Calculated properties

crystal; symmetry; system; functional; remark; result
cubic Ni₄PdV; F4̄3m, no. 216; Au incorporated on the Pd sublattice, 1 in 4; PET-OMat-S (machine-learned potential); -; substitution energy E_sub 0.20 eV
orthorhombic AlAuLa; Imm2, no. 44; -; r2SCAN+SOC; -; N(E) within ~0.4 eV of EF 0.540 states/eV per atom
monoclinic In₂Au₃Pd₄; C2/m, no. 12; (001) surface plane, 8.3 Å film; MVS; -; work function φ 4.50 eV
orthorhombic CuCeCsS₃; Cmcm, no. 63; -; HSE; -; "theoretical largest gap near EF 1.904 eV; theoretical energy gap between occupied and unoccupied states 1.904 eV"
InGa6AsSb6; P1; neutral Sb vacancy (site 2 of 6), 42-atom cell, from the pure elements; SOGGA; doubtful: it includes the strain energy of another functional's geometry; defect formation energy 2.05 eV
orthorhombic AlRh₅; Cmmm, no. 65; -; PET-OMat-S (machine-learned potential); -; heat of formation -0.32 eV/atom
tetragonal Al₅NP₄; I4̄, no. 82; -; MACE-MPA-0+D3(BJ) (machine-learned potential); -; average volume per atom 17.7 Å3/atom
tetragonal PdRhLaSbAs; P4/nmm, no. 129; neutral C at an interstitial site, 30-atom cell; HSE; -; N(E) within ~0.4 eV of EF 0.323 states/eV per atom
monoclinic NbTaK₂O₆; Cm, no. 8; Hf incorporated on the Ta sublattice, 1 in 4; GGA-PBEsol; doubtful; "net spin magnetization integrated over the cell 0.292 μ_B; largest local spin magnetic moment μ_spin 0.020 μ_B"
La3Au4Sn2; C2/m; -; HSE; -; N(E) within ~0.2 eV of EF 0.251 states/eV per atom
PtSn4-type Sn₄Ir; -; (010) surface plane, 5.7 Å film; vdW-DF-cx; doubtful; N(E) within ~0.2 eV of EF 0.588 states/eV per atom
tetragonal ThNI; P4/nmm, no. 129; sheet, 2 layers; rVV10; -; energy of cleavage 0.36 J/m2
tetragonal Cu₈P; I4/mmm, no. 139; (100) surface plane, 7.6 Å film; r2SCAN+D3(BJ); -; N(E) within ~0.2 eV of EF 0.221 states/eV per atom
InSeS; P21/c; -; HSE; -; "theoretical largest gap near EF 2.139 eV; theoretical energy gap between occupied and unoccupied states 2.139 eV"
trigonal PtTiTe₄; P3̄m1, no. 164; Bi incorporated on the Pt sublattice, 1 in 4; r²SCAN; doubtful: it includes the strain energy of another functional's geometry; substitution energy E_sub 2.03 eV
tetragonal YGeS; I4/mmm, no. 139; Si incorporated on the Ge sublattice, 1 in 10; r²SCAN; -; "lattice parameter a 3.766 Å; c-axis lattice parameter 17.68 Å; mean dopant-site bond length (CN = 4) 2.587 Å; lattice volume change on a per-atom basis -0.330 %"